Simulation summary

Crystal; Space group; Method; net magnetization [μB/atom]
CaGe8; P6_3mc; r²SCAN; 0.00